## FeMoPSb [Pm, no. 6]
PBE results
calculated energy gap: 0.00 eV

## L12 NbRh3
PBE results
elastic modulus C44: 182.2 GPa
isotropic Poisson ratio (VRH): 0.254
longitudinal wave velocity of the polycrystalline aggregate: 6.322 km s⁻¹
polycrystalline transverse sound velocity: 3.630 km s⁻¹
Debye temperature derived from elastic moduli: 489.9 K

## BaMg14Ga [Amm2, no. 38]
PET-OMat-S (machine-learned potential) results
cell volume per atom: 24.7 Å³/atom

## Mg2PtGa [F-43m], on the lattice of Li2PtGa
r2SCAN results
near-Fermi-level density of states (DOS, window half-width ≈ 0.2 eV): 0.228 states/eV per atom
Fermi velocity averaged over the Fermi surface: 10.62 10⁵ m/s

## MnFeCoNi5 [Pmm2, no. 25]
MACE-MPA-0 (machine-learned potential) results
cell volume per atom: 11.3 Å³/atom

## ordered Sn0.5Ge0.5O2 [P2_1/c, no. 14], +0.8% equibiaxial strain in (001)
rigid-ion Morse (force field) results
cell volume per atom: 10.1 Å³/atom

## ordered Hf0.8Zr0.2N [Immm, no. 71], +1.5% equibiaxial strain in (001)
PBEsol results
near-Fermi-level density of states (DOS, window half-width ≈ 0.2 eV): 0.290 states/eV per atom
elastic strain energy: 8.000 meV per atom
average of the two in-plane principal stresses (tension taken as positive): 7.669 GPa

## Co3PtSi4 [R3, no. 146]
PET-OMat-S (machine-learned potential) results
incompressibility: 207 GPa

## Li2NiAs2O7 [Imma, no. 74]
PBE+U results
cell parameter a: 6.914 angstrom
b: 13.56 angstrom
cell parameter along the c axis: 7.311 angstrom

## potarite (PdHg)
PBE results
cell parameter a: 3.084 angstrom
cell parameter along the c axis: 3.814 angstrom
mass per unit volume: 14.05 g cm⁻³
average distance from each atom to its closest neighbor: 2.897 angstrom
shortest Pd–neighbor distance in the first coordination shell: 2.897 angstrom
largest Pd–ligand distance in the first coordination shell: 3.084 angstrom
measured: a = 3.02, c = 3.706 Å (potarite, tetragonal), density = 15.09 g/cm³ (potarite, calculated from cell, X-ray)

## Cd2ZnCl6 [P-3m1, no. 164]
PET-OMAD-S+D3(BJ) (machine-learned potential) results
formation energy from the elements: -1.16 eV atom⁻¹

## FeSeS [Pmn2_1, no. 31], +1.2% equibiaxial strain in (100)
PET-OMAD-S (machine-learned potential) results
minimum optical phonon frequency ω_min at the Γ point (imaginary modes negative): 157.3 1/cm

## ordered Sn0.125Ge0.125Si0.75 [R3m, no. 160], at p = 2 GPa
GFN1-xTB (tight binding) results
minimum optical phonon frequency ω_min at the Γ point (imaginary modes negative): 50.58 1/cm

## CdAl2SnO6 [P-3m1, no. 164]
MACE-MPA-0+D3(BJ) (machine-learned potential) results
cell volume per atom: 11.6 Å³/atom

## Lu3Fe3Ga8 [Immm, no. 71]
PBE results
cell parameter a: 4.196 angstrom
b: 9.276 angstrom
cell parameter along the c axis: 12.17 angstrom

## CaCd2As2 [P-3m1, no. 164]
MACE-MPA-0 (machine-learned potential) results
remark: without LO-TO splitting
highest-frequency Γ mode without LO–TO splitting: 161 1/cm

## AuCoSn8 [C222, no. 21]
PBEsol results
cell volume per atom: 23.1 Å³/atom

## Hg2PbS2Se [I-4m2]
HSE06 results
calculated direct band gap: 1.101 eV

## KScO2 [R-3m, no. 166]
PET-OMat-S (machine-learned potential) results
minimum optical phonon frequency ω_min at the Γ point (imaginary modes negative): 117.5 1/cm

## ZnHgBr4, sheet, +2.4% biaxial strain in its plane
PBE results
electron affinity (EA): 4.97 eV

## RuGa3 [P42/mnm]
LDA results
electron effective mass: 0.66 mₑ

## Au2PbCO [Amm2], on the lattice of Au2GeCO
PBEsol results
calculated energy gap: 0.00 eV

## NiAsSe [Immm], on the lattice of NiAsTe
PBEsol results
average distance from each atom to its closest neighbor: 2.383 angstrom
average distance from the Se site to its 2 nearest neighbors: 2.312 angstrom

## Sr2CuSbO6 [Fm-3m, no. 225]
PBE results
near-Fermi-level density of states (DOS, window half-width ≈ 0.2 eV): 0.324 states/eV per atom
largest local magnetic moment (spin contribution): 0.000 μ_B
degree of spin polarisation around E_F: -67.80 %